Simulation summary

ferroelectric LiNbO3 (R3c), Ba dopant on a Li site (BaLi) by hybrid DFT (HSE06) (remark: this method missed its lab check on levels) → emission width at 300 K (hole capture at charge 0) 0.45 eV
wurtzite CdS, Rh dopant on a Cd site (RhCd) by hybrid DFT (HSE06) → emission width at 300 K (electron capture at charge +1) 0.38 eV
indium aluminum arsenide (InAl3As4) (P-43m), Pd dopant on an Al site (PdAl), atomically ordered alloy by DD-RSH-CAM → emission width at 300 K (electron capture at charge 0) 0.24 eV
indium aluminum phosphide (InAlP2) (P-4m2), Rh dopant on an Al site (RhAl) by hybrid DFT (HSE06) (remark: a lower state may be missing) → emission width at 300 K (electron capture at charge 0) 0.26 eV
cubic La2O3 (Ia-3), Ta in an interstitial position (Ta_{i}) by DD-RSH-CAM (remark: a lower state may be missing; an unsure finite-size correction; a charge may not be stable; this method missed its lab check on levels) → emission width at 300 K (hole capture at charge +4) 0.74 eV
YAl3N4 (Cm), Be on Al's site, an ordered alloy, on the 2a site with 4 N neighbours at a mean 1.92 Å by DD-RSH-CAM (remark: this method missed its lab check on levels) → emission width at 300 K (electron capture at charge 0) 0.61 eV
tetragonal PbTiO3 (P4mm), Rh dopant on a Pb site (RhPb) by hybrid DFT (HSE06) → emission width at 300 K (electron capture at charge 0) 0.48 eV
Ge4SeS3 (P-1), Pd dopant on a Ge site (PdGe), ordered alloy, Wyckoff position 2i with 2 S and 1 Se neighbors at an average distance of 2.48 Å by DD-RSH-CAM → emission width at 300 K (hole capture at charge -2) 0.40 eV
hafnium oxide (HfO2) (P42/nmc), vanadium dopant on a Hf site by hybrid DFT (HSE06) (remark: a charge may not be stable; this method missed its lab check on levels) → emission width at 300 K (electron capture at charge 0) 0.84 eV